MACE-MPA-0 (machine-learned potential) gives tetragonal CdPdO2 (space group P4/mmm) a lowest zone-centre optic mode frequency (negative when imaginary) of -166.6 cm⁻¹.
DFT (PBE) gives hexagonal ordered Si0.5Sn0.5 (space group P63mc) a mass density of 4.368 g cm⁻³, an average nearest-neighbour interatomic distance of 2.623 Å, a lattice constant a of 4.276 Å, a cell length c of 7.048 Å and a minimum distance from Sn to any other atom of 2.623 Å.
DFT (PBE) gives monoclinic Ba4ScNbSe8 (space group C2/m) a volume per atom of 31.1 Å^3/atom.
DFT (PBE) predicts that Zr3TeSe3S2 (space group R3) (remark: doubtful: it includes the strain energy of another functional's geometry) has an E_form of -1.34 eV per atom.
DFT (PBEsol) gives rhombohedral TiSn3S8 (space group R-3m) a volume per atom of 22.2 Å^3/atom.
MACE-MPA-0 (machine-learned potential) predicts that monoclinic AuInSn (space group Cm) has a lowest zone-centre optic mode frequency (negative when imaginary) of 40.39 cm⁻¹.
When AlSb (F-43m) is measured, the bulk modulus is 58 GPa (zincblende). optB86b-vdW gives aluminium antimonide a K_0 of 52 GPa.
DFT (PBEsol) predicts that hexagonal titanium(III) nitride (space group P63/mmc) (in the unit cell of MoN) has a net spin moment of 0.11 μB/atom.